Computed values

Crystal  System  Theory  Shortest Sn-Ru distance from the solute [Å]  Bader charge of the Sn solute [e]  Voronoi volume of the Sn solute [Å³]
Sn at the [12̄10](101̄2) STGB in hcp Ru (tilt axis [12̄10], boundary plane (101̄2))  most stable site, solute coverage of 1 atom per 0.69 nm²  r²SCAN  2.65  0.61  15.9